An N atom (bonded to 2 C and Hf; one of 3 alike) of intact adsorbed Hf(NMe2)4 on AlN(10-10), with one F on each top Al and one H on each top N (at a coverage of 1.08/nm²) was studied in PBEsol ΔSCF on r²SCAN+rVV10 geometries (remark: not checked against measurements), where its N 1s binding energy minus that of N bonded to 2 C and one Hf in Hf(NMe2)4 gas equals 0.61 eV.
Within r²SCAN ΔSCF on r²SCAN+rVV10 geometries, an N atom (in NH; bonded to H, and to C and Si of the surface) of reacted atomic N (turned into CH3N (with CH3 from the slab, on Si)) on a-SiO2 with CH3 bonded to surface Si at 4.1 groups/nm² (at a coverage of 0.69/nm²) (remark: not checked against measurements; one small patch, and a learned potential made the glass; other products may be lower) is found to have a N 1s CLS relative to N coordinated to 3 H in an isolated NH3 molecule of -1.35 eV, an initial-state part of BE(N 1s) − BE(1s of N bonded to 3 H in NH3 gas) of 0.72 eV and an electronic relaxation part of the nitrogen 1s XPS shift, referenced to N attached to 3 H in NH3 vapour of -2.07 eV.